1. tetragonal BaTiO3, ε_biax = +3% in the (100) plane: LAK hole effective mass mh* harmonically averaged over directions 1.323 m₀, E_strained − E_unstrained 12.76 meV per atom, mean in-plane stress σ∥ (positive = tensile) 5.146 GPa